Simulation summary

When an O vacancy with 2 N in place of 2 O beside it near the interface of amorphous Al₂O₃ on amorphous InGa₃Zn₂O₈ (in the amorphous Al₂O₃, 0.7 Å away from interface 1) is calculated with HSE06 (remark: one site in one model; this method missed its lab check), the (+3/+2) charge transition level above the VBM of amorphous InGa₃Zn₂O₈ is 1.74 eV.